PBEsol gives BaPdF6 (space group Fm-3m) an energy of formation of -2.3 eV per atom.

r2SCAN+SOC gives IrMo$_4$Pt$_3$ (space group Amm2, no. 38) an energy of formation of -0.4 eV per atom.

r2SCAN gives Ba$_2$NaO$_4$Sc (space group P4/mmm, no. 123) an energy of formation of -2.8 eV per atom.

mBEEF predicts that CMg$_2$NTi$_4$ (space group P$\bar{3}$m1, no. 164) has an energy of formation of -0.7 eV per atom.

PBEsol predicts that Al$_7$Ba$_2$Ge (space group P$\bar{4}$m2, no. 115) has an energy of formation of -0.3 eV per atom.

HSE06 predicts that Pd$_2$TiZn$_3$ (space group P4mm, no. 99) has an energy of formation of -0.5 eV per atom.

r2SCAN+SOC gives Al$_3$As$_5$Ga$_2$ (space group I$\bar{4}$m2, no. 119) an energy of formation of -0.6 eV per atom.

MS0 predicts that Ag$_2$BaF$_8$ (space group I422, no. 97) has an energy of formation of -1.9 eV per atom.

optPBE-vdW gives GaLaSi (space group Pmmm, no. 47) an energy of formation of -0.7 eV per atom.

TM gives Hf4AlB2Te (space group P-6m2) an energy of formation of -0.6 eV per atom.

PBEsol gives As$_3$Co$_4$S$_4$Sb (space group P1, no. 1) an energy of formation of -0.5 eV per atom.

r2SCAN gives Pt$_3$Sc$_4$ (space group R$\bar{3}$m, no. 166) an energy of formation of -1.2 eV per atom.

RPA@r2SCAN gives CaMgS$_2$ (space group R$\bar{3}$m, no. 166) (remark: doubtful: it includes the strain energy of another functional's geometry) an energy of formation of -2.1 eV per atom.

PBEsol predicts that Ag$_4$AuRh (space group Pmmm, no. 47) has an energy of formation of 0.1 eV per atom.

r2SCAN gives InN$_4$Sc$_2$Y (space group I$\bar{4}$m2, no. 119) an energy of formation of -1.5 eV per atom.

PBEsol gives LaLuS$_2$ (space group R$\bar{3}$m, no. 166) an energy of formation of -2.1 eV per atom.

LDA predicts that Hf$_2$MgTi (space group P4/mmm, no. 123) has an energy of formation of 0.0 eV per atom.

MACE-MPA-0 (machine-learned potential) gives Cd5S3Se2 (space group Immm) an energy of formation of -0.5 eV per atom.

HSE06 gives Al$_4$BaGa$_2$ (space group Cmmm, no. 65) an energy of formation of -0.2 eV per atom.

SCAN predicts that MgHgSn2P4 (space group I-4) (remark: doubtful: it includes the strain energy of another functional's geometry) has an energy of formation of -0.2 eV per atom.

RPA@r2SCAN gives LaIrSi3 (space group I4mm) (remark: doubtful: it includes the strain energy of another functional's geometry) an energy of formation of -0.8 eV per atom.

r2SCAN gives LaN$_3$Zr$_2$ (space group I4/mmm, no. 139) an energy of formation of -1.6 eV per atom.

PBEsol gives Hg$_2$S$_2$Se$_2$Si (space group P1, no. 1) an energy of formation of -0.4 eV per atom.

rVV10 gives H$_2$ILi (space group Pmmn, no. 59) an energy of formation of -0.7 eV per atom.

LAK predicts that FH$_4$Li$_5$ (space group R$\bar{3}$m, no. 166) (remark: doubtful: it includes the strain energy of another functional's geometry) has an energy of formation of -1.0 eV per atom.

LDA predicts that Al$_2$As$_3$Ga$_2$P (space group Amm2, no. 38) has an energy of formation of -0.4 eV per atom.

SCAN gives RuTi$_4$ (space group R$\bar{3}$m, no. 166) (remark: doubtful: it includes the strain energy of another functional's geometry) an energy of formation of -0.4 eV per atom.

MACE-MPA-0 (machine-learned potential) gives AsBa$_4$Cl$_5$ (space group Immm, no. 71) an energy of formation of -2.3 eV per atom.

PBEsol predicts that K2Te5 (space group C2/m) has an energy of formation of -0.5 eV per atom.

HSE06 gives CaCu$_2$Pt$_3$ (space group P6/mmm, no. 191) an energy of formation of -0.6 eV per atom.

r2SCAN predicts that Br$_6$In$_2$Se (space group I4/m, no. 87) has an energy of formation of -0.6 eV per atom.

HSE06 predicts that GaNbO4 (space group F-43m) has an energy of formation of -2.5 eV per atom.